Computed values

Crystal, System, Functional, N↑ − N↓ summed over all N atoms [electrons], N↑ − N↓ summed over all O atoms [electrons], N↑ − N↓ summed over all Si atoms [electrons]
beta-Si3N4, "oxygen–oxygen defect pair (O_i–O_i), charge -1, spin 1/2, about C1 symmetry", PBEsol on HSE06 geometries, 0.85, 0.10, 0.06